First-principles data

HSE06 on r²SCAN geometries run on amorphous InGaZnO4 (cooled at 3 K/ps), Ga atom (neighbours O at 1.74, 1.76 and 1.78 Å; nearest metal Ga at 3.07 Å; 2.49 Å from the defect) at an O vacancy (charge +2; the missing O was bonded to 1 In, 1 Ga and 1 Zn; nearest metals Zn at 2.2 Å, Ga at 2.5 Å, In at 2.7 Å, Ga at 3.2 Å and In at 3.4 Å) (remark: such values missed their lab check; a learned potential made the glass) finished: quadrupole coupling C_Q of ⁷¹Ga = 68.4 MHz, field-gradient asymmetry η = 0.22
r²SCAN on r²SCAN+rVV10 geometries run on bare Mo(110), C atom (bonded to 3 H and C) of intact adsorbed SiMe3(OEt), coverage 0.89 per nm² finished: Bader charge of C (ground state) = 0.07 e, Bader charge of C (with the core hole, counting its charge) = -1.14 e, adsorbate's gain of Bader electrons with the core hole (which overstates the charge transfer) = 0.38
r²SCAN+rVV10 run on otherwise H-passivated Si(001)-2×1 surface, reaction GeH4(g) → GeH3* + H* (dissociative adsorption) at neighbouring atoms of two dimers in one row (bare Si and bare Si), 2.36 nm² surface cell (remark: the saddle may be that of another motion) finished: zero-point correction to the activation barrier (from the adsorbed state) = -0.01 eV, zero-point correction to the transition-state energy (relative to the separated reactants) = -0.02 eV
RPBE//rev-vdW-DF2 run on CH3CH2C(C)O* + O* → CH3CHC(C)O* + OH* on Ru(10-15) finished: activation barrier from the separately adsorbed reactants = 1.23 eV
r2SCAN run on monoclinic HfO2 in P21/c, Si on Hf's site finished: distance from the Si atom to its nearest neighbour, O (charge +1) = 1.65 Å, displacement of the Si atom from the lattice site (charge +1) = 0.55 Å, distance from the Si atom to its nearest neighbour, O (charge 0) = 1.64 Å, displacement of the Si atom from the lattice site (charge 0) = 0.54 Å, distance from the Si atom to its nearest neighbour, O (charge -1) = 1.66 Å, displacement of the Si atom from the lattice site (charge -1) = 0.62 Å
rev-vdW-DF2//r²SCAN+rVV10 run on otherwise H-terminated 4H-SiC(000-1) with bilayer steps, reaction SiH2Cl* + H* → SiH2* + HCl(g) (elimination from an adsorbed fragment; the group's Cl leaves with the other site's H, and its Si atom bonds to that site) at an atom of a step's edge and the lower terrace's nearest (Si-SiH2Cl and C-H), 2.62 nm² surface cell (remark: not checked against measurements) finished: reaction energy (to the separated products) = 1.66 eV, reaction energy (to the adsorbed products, before desorption) = 1.38 eV, desorption energy of the gaseous product = 0.28 eV
r²SCAN+rVV10 run on amorphous SiO2 with 4.1 OH per nm², carrying the product of O-H* + Mo(PhEt)2 → O-Mo(PhEt)(PhEt·H)*, reaction Mo(PhEt)(PhEt·H)* + H2 → Mo(PhEt·H)(H2)* + PhEt (with the co-reactant's H-H bond parted), 1.45 nm² supercell (remark: a structure isn't fully relaxed; one patch of a glass that a learned potential made; the precursor's own reaction is doubtful; the slab has a lower form) finished: length of the new Mo-H bond in the product = 1.79 Å
r²SCAN+rVV10 run on S* on clean Rh(111), 1.01/nm² coverage finished: net Bader charge on the adsorbate = -0.29 e, work function change on adsorption = 0.03 eV, magnitude of the adsorbate's Hirshfeld spin moment = 0.00 μB
r2SCAN run on amorphous InGaZnO_x (In/Ga/Zn molar ratio 2/1/1), In atom (with a share of the trapped electrons; neighbours O at 2.15, 2.19, 2.23, 2.36 and 2.64 Å; nearest metal In at 3.07 Å; 3.87 Å from the defect) at interstitial H (charge -1; as a hydroxyl; nearest metals Ga at 2.5 Å, Ga at 2.6 Å, In at 2.8 Å, Ga at 3.1 Å and Ga at 3.1 Å) (remark: a learned potential made the glass; it may ionize in a larger cell; metals trap two of the electrons, and in HSE06 such forms are almost never as stable as charge +1; includes a lasting rearrangement of the glass) finished: gain of s electrons in the atom's sphere (relative to the same atom without the defect) = 0.13
HSE06 on r²SCAN geometries run on amorphous InGaZnO_x (In/Ga/Zn molar ratio 4/2/3), O atom (bonded to 1 In, 1 Ga and 2 Zn; 2.99 Å from the defect) at an O vacancy (charge +2; the missing O was bonded to 1 In, 1 Ga and 1 Zn; nearest metals Zn at 2.1 Å, Ga at 2.4 Å, In at 2.5 Å, In at 3.0 Å and Zn at 3.0 Å) (remark: such values missed their lab check; a learned potential made the glass) finished: quadrupole coupling C_Q of ¹⁷O = -2.61 MHz
ωB97M-V/C-PCM//B3LYP-D4 run on Si-O bond breaking by H2O2(aq), without O-O scission, in SiO2 modeled as a Si(OSiH3)3-OH cluster, 3 additional explicit H₂O, etchant at 1 mol L⁻¹, associative reaction path (remark: this method missed its lab check; the change with temperature is unreliable) finished: log10 of the Eyring rate per bond in s⁻¹ (80 °C, 1 mol/L of etchant) = -3.0
r²SCAN+rVV10 run on cluster of 3 Ti atoms on the bare (0001) surface of α-Al2O3, lowest-energy flat-lying configuration finished: shortest Ti-Ti distance within the cluster = 2.61 Å, shortest distance to a surface O atom = 2.08 Å, net Bader charge on the cluster = 2.99 e, net Hirshfeld spin moment on the cluster = 5.2 μB, adhesion energy against the free cluster frozen in this shape (positive if bound) = 9.16 eV